α-quartz SiO2(0001) slab terminated with 9.7 fluorine atoms per nm², etch step (*O)2SiF2 + COF2(g) → (*O)SiF3 + *OCOF (COF2 breaking the Si-O back bond), periodic slab with a lateral area of 1.44 nm²
functional: transition-state theory on RPBE//r²SCAN+rVV10
remark: r2SCAN+rVV10 missed its lab check on barriers
log₁₀ of the barrier-crossing rate (s⁻¹ per free site) from the gas phase at 25 °C and 1 Torr: -52.3
log₁₀ of the barrier-crossing rate (s⁻¹ per free site) from the gas phase at 250 °C and 1 Torr: -29.7
log₁₀ of the barrier-crossing rate (s⁻¹ per free site) from the gas phase at 600 °C and 1 Torr: -17.6

Si(111), with one H on each top Si atom, etch step H2O2(g) → H2O (near the surface, with no covalent bond to it) + O (on a further Si and a further H), with the surface's Si-H parted (the first reaction of H2O2 near the Si-Si back bond of (*Si)Si(OH)3; once the site has reacted with 2 H2O), 1.15 nm² cell
functional: transition-state theory on HSE06-D3(BJ)//r²SCAN+rVV10
remark: r2SCAN+rVV10 missed its lab check on barriers; another bond may react more easily
log₁₀ of the barrier-crossing rate (s⁻¹ per free site) from the gas phase at 25 °C and 1 Torr: -7.8
log₁₀ of the barrier-crossing rate (s⁻¹ per free site) from the gas phase at 250 °C and 1 Torr: -4.0
log₁₀ of the barrier-crossing rate (s⁻¹ per free site) from the gas phase at 600 °C and 1 Torr: -1.9
log10(k/s⁻¹) for barrier crossing from the adsorbed state at 25 °C: -5.2
log10(k/s⁻¹) for barrier crossing from the adsorbed state at 250 °C: 2.2
log10(k/s⁻¹) for barrier crossing from the adsorbed state at 600 °C: 6.2

H-covered Si(001)-2×1, with one Ge atom just under the site, reaction PH3(g) + H* → PH2* + H2(g) (exchange with a surface group; the two bonds swap partners) at a surface Si atom, 2.36 nm² cell
functional: transition-state theory on ωB97M-V//r²SCAN+rVV10 with a CCSD(T) cluster correction
remark: not checked against measurements
log10 r (r in s⁻¹ per free site), from the gas phase at 1 Torr and 400 °C: -14.1
log10 r (r in s⁻¹ per free site), from the gas phase at 1 Torr and 600 °C: -10.1
log10 r (r in s⁻¹ per free site), from the gas phase at 1 Torr and 800 °C: -7.6
log10 r (r in s⁻¹ per free site), from the gas phase at 1 Torr and 1000 °C: -5.8
log10(k/s⁻¹) from the adsorbed state at 400 °C: -6.4
log10(k/s⁻¹) from the adsorbed state at 600 °C: -2.2